NiIr [P4/mmm, #123]; PBEsol (remark: doubtful: it includes the strain energy of another functional's geometry); ΔE_mix vs. Fm-3m Ir and Fm-3m Ni 48.74 meV per atom
ordered Sn0.25Ge0.75 [P63mc, #186], In substitutional on Ge (InGe) (next to 3 Ge and 1 Sn), substituted fraction x = 1/24; r2SCAN; theoretical electronic gap between occupied and empty levels 0.000 eV